DFT results

crystal & case & functional & remark & W$_{adh}$ [J m-2] \\
\hline
coincidence interface of tetragonal MoSi2(110) with Ru(0001) & 7:19 coincidence cell, rotation angle 4.2°, Ru strained by 1.6% and 1.3% & RPBE & the same calculation in r2SCAN missed its lab check; an idealized interface & 3.61 \\